DFT results

the [As(C₆H₄O₂)₂(OH)₂]⁻ anion in water (octahedral, singlet, ligand bound by 4 phenolic O; ligand, in any protonation state: catecholate) was studied in B3LYP-D4/C-PCM with no outer waters, where its shortest bond length from As to the ligand's phenolic O equals 1.871 Å, its longest bond length from As to the ligand's phenolic O equals 1.908 Å and its r(As-OH) equals 1.804 Å.